{"formula": "non-crystalline In-Zn oxide of metal composition In:Zn = 5:1", "case": "O atom (bonded to 2 In and 2 Zn; 3.35 Å from the defect) at an O vacancy (charge +2; the missing O was bonded to 2 In and 2 Zn; nearest metals Zn at 2.3 Å, In at 2.4 Å, In at 2.4 Å, Zn at 2.7 Å and In at 3.8 Å)", "xc": "DFT (r2SCAN)", "remark": "not checked against measurements; a learned potential made the glass; without the cell's charged background, about 0.2 eV higher per unit of positive charge; with the core hole its sign may differ", "ΔE_B(O 1s, initial state) with respect to the pristine-film O average [eV]": 1.01, "initial-state chemical shift of the O 1s XPS binding energy from the same atom's defect-free value [eV]": 0.42}
{"formula": "β-Si3N4(10-10) terminated by 4.5 NH2 and 4.5 NH per nm², after substitution of 1.5 NH2 per nm² by Br", "case": "reaction NH2(surface) + 1/2 Br2(g) → Br(surface) + 1/2 N2(g) + H2(g), 1.32 nm² surface cell", "xc": "HSE06//r2SCAN+rVV10", "remark": "not checked against measurements", "coverage-averaged reaction energy, 0 → this coverage [eV]": 0.42}
{"formula": "Si(100)-2×1 with the dangling bond of every dimer atom saturated by one Cl", "case": "etch step ClF3(g) → ClF (near the surface, with no covalent bond to it) + F (held as an anion, near the surface but with no covalent bond to it) + F (on the site's own Si), with the surface's Si-Si parted (the first reaction of ClF3 near the Si-Si dimer bond of (*Si)2(*SiCl)SiCl), 1.18 nm² surface cell", "xc": "r2SCAN+rVV10", "change in outward dipole moment per cell from the initial surface to the transition state [e Å]": 0.14, "charge q on the reacting Cl at the TS geometry by Hirshfeld partitioning [e]": 0.43, "charge q on the reacting F at the TS geometry by Hirshfeld partitioning [e]": -0.18}
{"formula": "hexafluoroacetylacetone (enol) adsorbed on hydroxylated bixbyite In2O3(111), with 3.4 bridging OH per nm²", "case": "coverage 0.56 per nm², reacted: split into C5HO2F6 (on In) and H (on O), 1 O-H bond opened", "xc": "ωB97M-V//r2SCAN+rVV10", "remark": "not checked against measurements; other products may be lower", "reactive adsorption energy relative to the gas-phase molecule (negative = exothermic) [eV]": -2.07}
{"formula": "CH3-precovered (7.8 nm⁻²), Si-terminated NbSi2(10-12) with adsorbed Si2H6", "case": "surface cell area 1.53 nm²", "xc": "optB88-vdW//rev-vdW-DF2", "remark": "the same calculation in rev-vdW-DF2 missed its lab check on clean surfaces; the surface itself rearranges; an adsorbed state may be short-lived; it may split as it lands; may include a further rebuilding of the surface; it binds differently on the clean surface", "shift in adsorption energy vs. the clean surface (positive if weaker) [eV]": 0.39}
{"formula": "hydrogen interstitial close to the amorphous HfO2/amorphous In2O3 interface", "case": "within amorphous HfO2, 3.4 Å off interface 1, attached to 1 O in charge state q = +1, to 2 Hf in charge state q = -1, electron chemical potential at the VBM of a-In2O3, H2 molecules as reference", "xc": "HISS", "remark": "one site in one model; its depth differs with its charge; not checked against measurements", "defect formation energy E_f for q = +1 [eV]": -4.09}
{"formula": "BaTiO3 perovskite with 1 W on Ti sites and 1 barium vacancy per 8 f.u.", "case": "most stable ordering identified (R3m), optimized at zero stress", "xc": "r2SCAN+rVV10", "remark": "not checked against measurements", "average Ba bond length [Å]": 2.814, "shortest nearest-neighbour bond length at Ba sites [Å]": 2.696, "effective co-ordination number of barium": 11.8, "Δr_max(Ba) from the ideal site [Å]": 0.14, "average Ti bond length [Å]": 1.943, "shortest nearest-neighbour bond length at Ti sites [Å]": 1.838}
{"formula": "the reaction SiI3N(CH3)2* → N(CH3)2* + SiI3* on Si-terminated Mo5Si3(110)", "xc": "RPBE//rev-vdW-DF2", "remark": "not checked against measurements", "reaction energy with each species adsorbed separately [eV]": -0.67}
{"formula": "hydroxylated monoclinic HfO2(-111) with 2.3 terminal and 2.3 bridging OH/nm²", "case": "reaction O-H* + Fe(iPr-amd)2 → O-Fe(iPr-amd)* + HiPr-amd (first ligand exchange; iPr-amd = N,N'-diisopropylacetamidinato), 1.31 nm² surface cell", "xc": "rev-vdW-DF2//r2SCAN+rVV10", "remark": "r2SCAN+rVV10 missed its lab check on barriers", "overall energy barrier including desorption (largest rise from any state to a later one) [eV]": 0.89}
{"formula": "interstitial H in a non-crystalline Ga-Sn-Zn mixed oxide (Ga:Sn:Zn = 1:2:4 by moles of metal)", "case": "E_F at the CBM, referenced to ½H2", "xc": "hybrid DFT (HSE06)", "remark": "a learned potential made the glass; not checked against measurements", "formation energy spread (1σ) over sites at charge +1 [eV]": 0.21, "formation energy spread (1σ) over sites at charge -1 [eV]": 0.37, "standard deviation σ of the site-resolved formation energies at charge -1 (hydridic H only at charge -1) [eV]": 0.32}
{"formula": "O3-adsorbed slab of hydroxylated tetragonal SrTiO3(001), SrO-ended, with 3.3/nm² OH bridging pairs of Sr and 3.3/nm² lattice OH", "case": "adsorbed without dissociation, 0.83/nm²", "xc": "r2SCAN+rVV10", "remark": "the gap nearly closes, so it's sensitive to the cell and method; the real surface's reconstruction is left out; the surface is metastable, as it has a lower form; at best metastable, as a reacted form is lower in r2SCAN+rVV10", "d_min(O_ads-Sr_surf) [Å]": 2.65, "largest change in O-O bond length on adsorption [Å]": 0.068}
{"formula": "Sn(NMe2)4 adsorbed on fluorinated anatase TiO2(101), with 5.2 terminal F and 5.2 bridging F per nm²", "case": "coverage 0.86 per nm², intact", "xc": "RPBE-D3//r2SCAN+rVV10", "remark": "not checked against measurements; the gap nearly closes, so it's sensitive to the cell and method; at best metastable, as a reacted form is lower in r2SCAN+rVV10", "adsorbate binding energy E_b (more negative = stronger binding) [eV]": -1.26}
{"formula": "gas-phase dissociation SiF(NMe2)⁺ → SiF + NMe2⁺ (rearranged)", "xc": "ωB97M-V//ωB97X-D3(BJ)", "remark": "not checked against measurements", "dissociation energy at 0 K [eV]": 1.01}
{"formula": "nitrogen substituting for oxygen near the interface of amorphous SiO2 on amorphous InGaZnO4", "case": "in the amorphous InGaZnO4, 1.3 Å away from interface 1", "xc": "HISS", "remark": "one site in one model; the glass itself may hold the carrier; includes a wider rearrangement of the stack; an unsure charge correction; its depth differs with its charge; the same calculation in HSE06 missed its lab check", "Fermi level above the amorphous InGaZnO4 VBM at which charge states +3 and 0 have equal formation energy [eV]": 2.56, "Fermi level above the amorphous InGaZnO4 VBM at which charge states +2 and 0 have equal formation energy [eV]": 2.64}
{"formula": "host Si-O bond close to the interface of an amorphous Al2O3 film on amorphous SiO2", "case": "0.4 Å into the amorphous Al2O3 from interface 1, total charge 0, reaction: Si-O + H2 → Si-H + H-O", "xc": "RPBE", "remark": "one path at one site in one model; not checked against measurements", "energy of the final state relative to the initial state [eV]": 0.62}
{"formula": "zinc-blende InP", "sg": "F-43m", "case": "As on In's site, charge +1, spin 1/2, about Td symmetry, nucleus: P with 4 In at 2.56 to 2.57 Å, 4.23 Å from the atom with the most spin, mean of 12 alike", "xc": "DD-PBE0 on HSE06 geometries", "remark": "the isotropic part lacks core polarization", "A_iso(³¹P) [MHz]": 19.3, "axial hyperfine parameter b of phosphorus-31 (with A∥ = a + 2b) [MHz]": 3.52}